First-principles data

compound	space group	theory	volume per atom [Å³ per atom]
PdTa2O6	Cmmm	r²SCAN	12.0
CaNiCl6	R-3, #148	r²SCAN	23.0